Simulation summary

amorphous Si2N2O surface terminated with 1.7 NH2, 3.4 OH and 3.4 NH groups per nm², reaction N-H* + Ge2H6 → N-GeH2(GeH3)* + H2, 1.18 nm² cell
functional: r2SCAN+rVV10
remark: its edge-sharing tetrahedra may be unusually reactive; one patch of a glass that a learned potential made; the slab has a lower form
length of the new Ge-N bond in the product: 1.85 Å